Formula, Space group, System, Method, Result
Rb2Te5, C2/m, -, HSEsol, theoretical band gap 0.83 eV
rutile stannic oxide, -, +1.5% biaxial strain in the (100) plane, rigid-ion Morse (force field), "energy relative to the unstrained cell 5.310 meV/atom; mean in-plane stress, positive in tension 4.688 GPa"